DFT results

When Au on Hf's site in monoclinic HfO2 (P21/c) (net spin 0 μB at charge -3 and 1 μB at charge -4) is calculated with HISS (remark: it has rearranged away from the named sites; one charge is never the lowest (negative U); such values missed their lab check), the vertical electron photoionization energy of the defect in charge state -4 is 2.41 eV.